Calculated properties

In2Ga2PSb3 in Cm, at 3 GPa | r2SCAN+D3(BJ)+SOC | cell volume per atom 28 Å³ per atom
Ag2BaTe2 in I4/mmm, tetragonal | r²SCAN (remark: without LO-TO splitting) | maximum zone-center phonon frequency (no LO-TO splitting) 127 cm⁻¹
Au2CaSi in R-3m, rhombohedral, on the lattice of CaCu2Si | optB86b-vdW | density of states N(E) averaged over approximately E_F ± 0.2 eV 0.395 states/eV per atom | mean magnitude of the group velocity on the Fermi surface 8.160 10⁵ m/s
WMnBaO6 in P312, trigonal, +2% uniaxial strain along [11-20] | r²SCAN (remark: without LO-TO splitting) | maximum zone-center phonon frequency (no LO-TO splitting) 796 cm⁻¹
AgCuIn2Se4 in I-4, +1.5% shear strain between [001] and [100] | GGA-PBEsol | softest optical mode frequency at q = 0 (negative if unstable) 39.59 cm⁻¹
Cr2TaN in Cmmm, orthorhombic | MS1 | density of states N(E) averaged over approximately E_F ± 0.2 eV 0.659 states/eV per atom | mean magnitude of the group velocity on the Fermi surface 3.357 10⁵ m/s
InRbCs2I4 in P2/m, monoclinic | PET-OMat-S+D3(BJ) (machine-learned potential) | polycrystalline shear modulus in the Voigt-Reuss-Hill approximation 4.94 GPa | isotropic Young's modulus in the Voigt–Reuss–Hill (VRH) scheme 12.97 GPa | Hill-averaged Poisson ratio 0.313 | aggregate compressional wave velocity V_P 2.134 km/s | polycrystalline shear wave velocity 1.113 km/s | Debye temperature from elastic constants 100.2 K
Cu2CdO3 in Pmmn, orthorhombic | HSE | formation energy -0.6 eV per atom